{"formula": "SnHgAg2OTe3", "sg": "#8", "xc": "PBEsol", "volume [Å³ per atom]": 27.4}